First-principles data

Calculations on H interstitial in low-density amorphous InGaZnO4 (5.24 g/cm³) with r2SCAN + transition-state theory (remark: a learned potential made the glass; the activation energy is too high, to judge by measurements) yield a σ(Ea) of the defect diffusivity across samples, q = +1, T = 100–400 °C of 0.20 eV.
Calculations on interstitial hydrogen in amorphous tin zinc oxide (Sn:Zn = 1:2) with HISS + transition-state theory with r2SCAN prefactors (remark: a learned potential made the glass; the activation energy is too high, to judge by measurements on In-Ga-Zn oxides) yield a σ(Ea) of the defect diffusivity across samples, q = +1, T = 100–400 °C of 0.24 eV.